Calculated properties

r²SCAN predicts that SrAu5Si2 [Immm] has a field gradient Vzz (Sr) of 2.60 ×10²¹ V/m², a field gradient's asymmetry (Sr) of 0.78, a quadrupole coupling size (Sr) of 19.1 MHz, a highest NQR line (Sr) of 3.03 MHz, a field gradient Vzz (Si) of 3.57 ×10²¹ V/m² and a field gradient's asymmetry (Si) of 0.55.
r²SCAN predicts that Ba2CaC6O6N6 [R-3] has an electron density of states mass of 8.6 m_e, an effective density of conduction states at 300 K of 6.3e+20 per cm³, a distance to the next conduction band of 0.00 eV, a hole mass of 7.0 m_e, a hole density of states mass of 16 m_e and an effective density of valence states at 300 K of 1.6e+21 per cm³.
r²SCAN+U predicts that ScGa2MoO6 [C2/c] has an electron mass (at 8° from the normal to the bc plane) of 0.43 m_e, an electron mass (along b) of 0.45 m_e and an electron mass (at 8° from c) of 0.52 m_e.
r²SCAN+U gives PbCuOsO5 [C2/c] an electrons per atom (filled shells, Os 5d) of 5.0, a band centre from the Fermi level (filled shells, Os 5d) of -5.62 eV, an electrons per atom (filled shells, O 2p) of 4.9 and a band centre from the Fermi level (filled shells, O 2p) of -4.36 eV.
r²SCAN gives BaIr2Ga2 [Fddd] a reflectance (450 nm) of 48 %, a reflectance (550 nm) of 48 %, a reflectance (633 nm) of 47 % and a reflectance (650 nm) of 47 %.
r²SCAN gives Ca4Sn5Ge2 [P2/m] an electrons per atom (filled shells, Ge 4p) of 3.3 and a band centre from the Fermi level (filled shells, Ge 4p) of -2.95 eV.
r²SCAN predicts that Zr2NiRh5 [Pbam] has an electrons per atom (filled shells, Zr 4d) of 3.0, a band centre from the Fermi level (filled shells, Zr 4d) of -2.92 eV, an electrons per atom (filled shells, Ni 3d) of 8.8, a band centre from the Fermi level (filled shells, Ni 3d) of -1.70 eV, an electrons per atom (filled shells, Rh 4d) of 8.3 and a band centre from the Fermi level (filled shells, Rh 4d) of -2.67 eV.
r²SCAN gives Ca3Co2Ge7 [Cmmm] an electrons per atom (filled shells, Co 3d) of 8.1, a band centre from the Fermi level (filled shells, Co 3d) of -1.82 eV, an electrons per atom (filled shells, Ge 4s) of 1.6, a band centre from the Fermi level (filled shells, Ge 4s) of -8.50 eV, an electrons per atom (filled shells, Ge 4p) of 3.0 and a band centre from the Fermi level (filled shells, Ge 4p) of -3.04 eV.
HSE predicts that Ba2YMn2F11 [P32] has a calculated band gap of 5.27 eV.
r²SCAN gives Ca2GaNbO6 [C2/m] an elastic constant (C44) of 83.9 GPa, an elastic constant (C55) of 96.1 GPa, an elastic constant (C66) of 79.7 GPa, an elastic constant (C15) of -11.3 GPa, an elastic constant (C25) of -6.1 GPa and an elastic constant (C35) of -20.1 GPa.
r²SCAN+rVV10 shifted to the HSE06 gap gives C6H18Cl4N2Pd [P-1] a refractive index at 589 nm (nearly perpendicular to the ab plane) of 1.79, a refractive index at 589 nm (at 27° from a) of 1.98 and a refractive index at 589 nm (at 27° from b) of 2.09.
r²SCAN predicts that Mg2Au3Al [Cmmm] has a mean Bader charge (Mg) of 1.62 e, a mean Bader charge (Au) of -1.69 e and a mean Bader charge (Al) of 1.81 e.
r²SCAN gives Sc2HfNiIr2Al3 [Amm2] an elastic constant (C44) of 27.1 GPa, an elastic constant (C55) of 86.1 GPa and an elastic constant (C66) of 92.3 GPa.
r²SCAN gives Sc4RuZn3 [P4/mmm] an elastic constant (C11) of 160 GPa, an elastic constant (C12) of 66.0 GPa, an elastic constant (C13) of 69.4 GPa, an elastic constant (C33) of 127 GPa, an elastic constant (C44) of 67.4 GPa and an elastic constant (C66) of 65.9 GPa.
r²SCAN gives Y3Cu2Ge3 [Cmcm] a magnetisation of 0.079 T and a spin polarisation at Fermi level of 25 %.
r²SCAN predicts that HfZrGe2Sb2 [P4mm] has a permittivity at 633 nm (ε1) of 14 and a permittivity at 633 nm (ε2) of 21.
r²SCAN + SOC predicts that AgZnPS4 [I-4] has a r2SCAN gap with the coupling of 2.78 eV. As measured, AgZnPS4 (phase not stated) has a band gap of 2.76 eV.
r²SCAN+rVV10 gives NaBaSb [P-62m] an energy above hull of 0.0 meV/atom, a cohesive energy of 3.12 eV/atom, a density of 4.47 g/cm³ and a formation energy with spin-orbit coupling of -1.069 eV/atom.
r²SCAN predicts that La2CoAgZn [P4/mmm] has a nearest neighbours (Co–Zn) of 2.33 Å, a nearest neighbours (La–Co) of 2.59 Å and a nearest neighbours (La–Ag) of 3.49 Å.
r²SCAN+rVV10 gives CsLuMnSe3 [Cmcm] a field gradient Vzz (Cs) of 6.74 ×10²¹ V/m², a field gradient's asymmetry (Cs) of 0.27, a quadrupole coupling size (Cs) of 0.559 MHz, a highest NQR line (Cs) of 0.119 MHz, a field gradient Vzz (Lu) of 8.13 ×10²¹ V/m² and a field gradient's asymmetry (Lu) of 0.35.
r²SCAN gives NpIn3 [Pm-3m] a field gradient Vzz (In) of 13.5 ×10²¹ V/m², a field gradient's asymmetry (In) of 0.18, a quadrupole coupling size (In) of 251 MHz and a highest NQR line (In) of 41.7 MHz.
r²SCAN predicts that Sc6Cu2Al [Immm] has a magnetic moment of 0.05 μB per atom.
r²SCAN gives the 155Gd Mössbauer effect in GdYCF2 [P3m1] an isomer shift against a source in SmPd3 (Gd) of 0.46 mm/s, a quadrupole coupling (Gd) of 2.64 mm/s, a field gradient Vzz (Gd) of 6.01 ×10²¹ V/m² and a field gradient's asymmetry (Gd) of 0.01.
r²SCAN gives Mg2ZrPt5 [I4/mmm] a states at the Fermi level per eV per atom of its element (Zr 4d) of 0.37 and a states at the Fermi level per eV per atom of its element (Pt 5d) of 0.27.